Calculated properties

SnCl⁻ + Cl dissociation channel of electron attachment to an isolated SnCl2 molecule
functional: CCSD(T)//ωB97X-D3(BJ)
remark: not checked against measurements
thermochemical threshold energy at 0 K: 2.53 eV

rutile MgF2 (space group P4_2/mnm), zinc atom occupying a magnesium lattice site
functional: DD-RSH-CAM
remark: a further charge may be stable
highest stable charge: 1 e
lowest stable charge: -2 e

gaseous TiCpCl⁻, quartet, anion of: chloro(cyclopentadienyl)titanium
functional: ωB97X-D3(BJ)
remark: a ground state's spin is unsure
Ti-C distance (center to ligand): 2.352 Å
Ti-Cl distance: 2.378 Å
Cl-Ti-Cp angle: 179 degrees

oxygen vacancy near the HfO2/Si(001) interface, 0.3 Å into the amorphous HfO2 from interface 1, the upper (001) face of Si against HfO2
functional: DFT-r2SCAN
remark: one site in one model; one charge is only metastable; the defect moves or rebonds away from this site; a nearby site is lower; a lower structure may be missing; the same calculation in HSE06 missed its lab check
transition level above valence band of Si (+2/0): -0.31 eV

3C-SiC (space group F-43m), interstitial sodium, most stable configuration on the diffusion path
functional: DFT-r2SCAN
remark: not checked against measurements
relaxation volume (charge +1, Fermi level at the valence band top): 14.7 Å³
relaxation volume (charge +1, Fermi level at the conduction band bottom): 14.2 Å³

PF3 adsorbed on Mo(110) precovered with 3.4 I per nm², 1.75 nm² cell
functional: r2SCAN+rVV10//rev-vdW-DF2
remark: the same calculation in rev-vdW-DF2 missed its lab check on clean surfaces; the clean surface's cell may differ in width
change in adsorption energy from the clean surface (positive if weaker): -0.05 eV

polar o-ZrO2 with 6.25% of the cations replaced by La and 1.56% of the O sites left vacant as compensation, (111) film, biaxial strain ε = -1%, one quasi-random cation arrangement in a Zr30La2O63 cell
functional: r2SCAN+rVV10
remark: not checked against measurements
mean static permittivity (at fixed strain): 25.5
static permittivity normal to the film (at fixed strain): 26.5
mean optical permittivity: 5.01
static permittivity along the long axis a (at fixed strain): 22.1
static permittivity along b (at fixed strain): 26.3
static permittivity along the polar axis c (at fixed strain): 28.2

amorphous Ga2O3 (a-Ga2O3), O atom (neighbours Ga at 1.85 Å (which has 4 O), Ga at 1.88 Å (4 O), Ga at 1.92 Å (4 O); 2.38 Å from the defect) at an O vacancy (charge +2; the missing O was bonded to 3 Ga; nearest metals Ga at 2.4 Å, Ga at 2.4 Å, Ga at 3.0 Å, Ga at 3.2 Å and Ga at 3.5 Å)
functional: r2SCAN with half a core hole
remark: such values missed their lab check; a learned potential made the glass; includes a lasting rearrangement of the glass
shift of the onset of the O K-edge absorption (relative to the same atom without the defect): 0.01 eV
shift of the centroid of the O K-edge absorption (relative to the same atom without the defect): -0.47 eV

gaseous OsBr2, name: osmium dibromide
functional: ωB97M-V//ωB97X-D3(BJ)
remark: not checked against measurements
vertical ionization energy: 9.34 eV
adiabatic ionization energy: 9.27 eV
vertical electron affinity: 2.73 eV
adiabatic electron affinity: 2.79 eV
anion vertical detachment energy: 2.84 eV

N2 adsorbed on single-layer MoS2 without a substrate, undissociated, 0.72 molecules/nm²
functional: ωB97M-V//r2SCAN+rVV10
remark: not checked against measurements
adsorption energy (negative if bound): -0.11 eV

CF2/a-HfO2 (6.7 F nm⁻²), coverage 0.84 per nm², reacted: split into CF (on Hf and O) and F (on Hf), 1 C-F bond opened
functional: rev-vdW-DF2//r2SCAN+rVV10
remark: not checked against measurements; one small patch, and a learned potential made the glass; the surface is metastable, as it has a lower form; other products may be lower
reactive adsorption energy from the gas (negative if exothermic): -1.60 eV

W (110), bare, reaction Hf(NMe2)4 → Hf(NMe2)3* + NMe2* (Hf(NMe2)4 = tetrakis(dimethylamido)hafnium) at a full inhibitor layer of benzenethiol (bound by PhSH → C6H5* + S* + ½ H2; 2.0 per nm²), A = 1.48 nm² per cell
functional: rev-vdW-DF2//r2SCAN+rVV10
remark: not checked against measurements; the inhibitors move aside, over an unknown barrier
transition-state energy (relative to the separated reactants): 0.54 eV
activation barrier (from the adsorbed state): 1.39 eV
shift of the transition-state energy by the inhibitor (inhibited less uninhibited surface, each at its best site): 3.54 eV
reaction energy (from the separated reactants to the adsorbed products): -0.65 eV

acetylacetone (enol) adsorbed on Si(100)-(2×1), with one H on each dimer atom, undissociated, 0.85 molecules/nm²
functional: RPBE-D3//r2SCAN+rVV10
remark: not checked against measurements; at best metastable, as a reacted form is lower in r2SCAN+rVV10
adsorption energy (negative if bound): -0.28 eV

a shorted capacitor of tetragonal (P4mm) KNbO3 (001) between Ni-ended NiAl(001) electrodes, 17 cation planes thick, ending in NbO2, CsCl-type NiAl strained to fit the film, abrupt single-domain model
functional: PBEsol on r2SCAN+rVV10 geometries
remark: the same calculation in HSE06 missed its lab check; sensitive to the k-mesh; carriers spilled into the film in r2SCAN+rVV10, so barriers and fields reflect a pinned band edge, not the interface
electron barrier (interface that the polarization points away from): -0.10 eV
electron barrier (interface that the polarization points toward): -0.45 eV
hole barrier (interface that the polarization points away from): 1.65 eV
hole barrier (interface that the polarization points toward): 2.00 eV

Ru (space group P6_3/mmc), (0001) cleavage with Cu replacing Ru atoms at the fracture plane, Γ_Cu = 3.95 nm⁻² (1 per 4 primitive 2D cells), cell charge q = 0, cleaved between atomic planes spaced by 2.13 Å
functional: DFT-r2SCAN
rigid separation energy (at a rigid opening of 2.2 Å): 4.776 J/m²
rigid separation energy (rigidly separated, far apart): 5.233 J/m²

the gas-phase ion-pair formation e⁻ + SbH2(OMe) → SbH2⁻ + OCH3⁺ (rearranged) + e⁻
functional: CCSD(T)//ωB97X-D3(BJ)
remark: not checked against measurements
thermochemical threshold energy at 0 K: 8.60 eV

complex of one oxygen vacancy and 2 hydrogen atoms near the a-Al2O3/a-InGaZnO4 interface, 6.6 Å into the a-InGaZnO4 from interface 2
functional: DFT-r2SCAN
remark: one site in one model; a lower structure may be missing; the passivant doesn't stay bonded at the defect; a nearby site is lower; a lower state of another sort isn't counted; an unsure charge correction; not checked against measurements
binding energy (positive if bound) relative to 2 free H atoms (Fermi level at the VBM of amorphous InGaZnO4): 8.95 eV
binding energy (positive if bound) relative to 2 free H atoms (Fermi level at mid-gap of amorphous InGaZnO4): 7.44 eV
binding energy (positive if bound) relative to 2 free H atoms (Fermi level at the CBM of amorphous InGaZnO4): 5.93 eV

single gas-phase pair of neutral S and Ru atoms, lowest electronic state found, relative to the separated-atom limit
functional: scalar-relativistic CCSD(T)
remark: not checked against measurements
interaction energy (0.7 Å apart): 450.7 eV
interaction energy (0.9 Å apart): 169.6 eV
interaction energy (1 Å apart): 101.9 eV
interaction energy (1.1 Å apart): 61.78 eV
interaction energy (1.2 Å apart): 37.05 eV
interaction energy (1.3 Å apart): 21.21 eV

polar o-HfO2 with 3.12% of the cations replaced by Mg and 1.56% of the O sites left vacant as compensation, (111) layer under equibiaxial strain of 0%, one Hf31MgO63 special quasi-random cell, domain-wall-free polarization reversal through the tetragonal phase
functional: HSE06 on r2SCAN+rVV10 geometries
remark: not checked against measurements; the tetragonal structure is distorted
switching barrier: 62.8 meV per formula unit

gas-phase dissociation HfI(NMe2)⁻ → HfI⁻ + NMe2
functional: ωB97M-V//ωB97X-D3(BJ)
remark: not checked against measurements
dissociation energy at 0 K: 4.07 eV

Al/Rh-terminated RhAl(110) with adsorbed cyclo-CH2CH2CH2CH2CH
functional: RPBE//rev-vdW-DF2
remark: the same calculation in rev-vdW-DF2 missed its lab check
formation energy (against CH4(g) and H2(g)): 5.44 eV

wurtzite ZnO (space group P6_3mc), hafnium atom occupying a zinc lattice site, q = +2, w/o free-carrier scattering, directional avg.
functional: HSE06 (partly with r2SCAN force constants) + T-matrix and Boltzmann transport
remark: the same calculation in r2SCAN missed its lab check on dopants that give free carriers; the defect's scattering is probably a little low; the change in the bonds probably reaches beyond the atoms calculated
lattice thermal conductivity at 300 K (1e17 defects/cm³): 54.0 W/(m K)
lattice thermal conductivity at 300 K (1e18 defects/cm³): 52.8 W/(m K)
lattice thermal conductivity at 300 K (1e19 defects/cm³): 46.5 W/(m K)
lattice thermal conductivity at 300 K (1e20 defects/cm³): 27.9 W/(m K)
lattice thermal conductivity at 300 K (1e21 defects/cm³): 10.0 W/(m K)

a-InGaZnO (In:Ga:Zn = 1:3:6), O atom (neighbours Zn at 1.94 Å (which has 4 O), Zn at 1.95 Å (5 O), Zn at 1.97 Å (4 O), In at 2.08 Å (6 O)), quenched sample no. 2, free of defects, convolved with a 1 eV broadening function, energies calibrated on the observed peak of ZnO
functional: r2SCAN with half a core hole
remark: not checked against measurements; a learned potential made the glass
peak cross-section of the O K-edge absorption (1st of 2 peaks): 1.05 Mb
peak cross-section of the O K-edge absorption (2nd of 2 peaks): 1.24 Mb

[MoCl3(OH)(H2O)2]⁻(aq), quartet state, octahedral geometry
functional: ωB97M-V/SMD//B3LYP-D4 with no outer waters
intrinsic atomic orbital charge on Mo: 1.21 e
mean intrinsic atomic orbital charge per Cl ligand: -0.64 e
mean intrinsic atomic orbital charge per water ligand: 0.15 e
intrinsic atomic orbital charge on the hydroxide ligand: -0.59 e
intrinsic atomic orbital charge on the most positive H: 0.433 e
spin population on Mo: 2.81

single gas-phase pair of neutral Cr and Ge atoms, in the lowest electronic state located
functional: scalar-relativistic r2SCAN
energy of the next electron configuration found above the lowest (1 Å apart): 0.09 eV
energy of the next electron configuration found above the lowest (1.1 Å apart): 0.61 eV
energy of the next electron configuration found above the lowest (1.2 Å apart): 0.55 eV
energy of the next electron configuration found above the lowest (1.3 Å apart): 0.99 eV
energy of the next electron configuration found above the lowest (1.8 Å apart): 0.93 eV
energy of the next electron configuration found above the lowest (2 Å apart): 0.33 eV

amorphous InGaZnO4 with a low mass density of 5.53 g cm⁻³, O atom (bonded to 2 In and 1 Ga at 1.85 to 2.12 Å), melt-quench model no. 1, without defects
functional: LAK on r2SCAN geometries
remark: such values missed their lab check; a learned potential made the glass
quadrupole coupling C_Q of ¹⁷O: 5.97 MHz

LaCuSb2 (space group P4/nmm), at the r2SCAN equilibrium geometry
functional: PBEsol + Boltzmann transport with a constant mean free path
remark: not checked against measurements; without dispersion, so weakly bound layers or chains may lie too far apart
transverse orbital magnetoresistance Δρ/ρ (averaged over three axes, with field times mean free path at 100 T nm): 2.4 %
transverse orbital magnetoresistance Δρ/ρ (averaged over three axes, with field times mean free path at 1000 T nm): 68 %
longitudinal orbital magnetoresistance Δρ/ρ (averaged over three axes, with field times mean free path at 100 T nm): 1.4 %
longitudinal orbital magnetoresistance Δρ/ρ (averaged over three axes, with field times mean free path at 1000 T nm): 27 %

single gas-phase pair of neutral In and Hf atoms, head-on approach along the lowest potential curve found, at the stated c.m. energy
functional: scalar-relativistic LDA
remark: not checked against measurements; lacks spin-orbit coupling, which matters here
distance of closest approach (at 1 eV): 2.083 Å
distance of closest approach (at 3 eV): 1.972 Å
distance of closest approach (at 10 eV): 1.762 Å
distance of closest approach (at 30 eV): 1.513 Å
distance of closest approach (at 100 eV): 1.220 Å

cubic zinc-blende AlN with 12.5% of the cations substituted by Mg and 12.5% by Hf, relaxed lattice parameters and positions (zero stress), one Al36Mg6Hf6N48 SQS, no configurational averaging
functional: r2SCAN+rVV10
remark: not checked against measurements
lattice constant a: 4.476 Å

IrCl2⁻ + H dissociation channel of electron attachment to an isolated IrHCl2 molecule
functional: ωB97M-V//ωB97X-D3(BJ)
remark: not checked against measurements
thermochemical threshold energy at 0 K: -0.43 eV

W2C (space group P-31m), solute Ru atoms, Δμi ≤ 0 and vacancy E_f ≥ 0 as the only bounds on the rich limits, no limits from other compounds
functional: DFT-r2SCAN
remark: not checked against measurements
equilibrium activation energy of diffusion as an interstitial, from its most stable site (W-rich): 5.25 eV
equilibrium activation energy of diffusion as an interstitial, from its most stable site (C-rich): 5.29 eV

gas-phase reaction Ga(NMe2)3 + H2O → Ga(NMe2)2(OH) + HNMe2
functional: ωB97M(2)//PBE0-D3(BJ)
remark: not checked against measurements
reaction enthalpy at 298 K: -23.5 kJ/mol